Within DFT-r2SCAN, MgPt5As (P4/mmm) is found to have a formation energy per atom of -0.53 eV/atom. Within r2SCAN+rVV10, Tl6AtBr5 (C2/m) is found to have a formation energy per atom of -0.86 eV/atom. CaF5In (Immm) was studied in DFT-r2SCAN, where its formation energy per atom equals -3.36 eV/atom. AtTe4V (P-1) was studied in r2SCAN+rVV10, where its formation energy per atom equals -0.23 eV/atom.